PbFI, nanosheet
functional: r²SCAN
CBM depth below vacuum: 4.15 eV

GeSe, sheet, +1.5% biaxial strain in its plane
functional: LDA
CBM depth below vacuum: 4.63 eV